Simulation summary

A (110)-oriented surface of monoclinic Ir2NiGe4 in C2/m, No. 12 (10.1 Å thick layer) was studied in r²SCAN+rVV10, where its workfunction equals 4.85 eV.

Within r²SCAN, the (110) surface of RhPdZnAl in P4mm (10.7 Å film) is found to have a workfunction of 4.84 eV.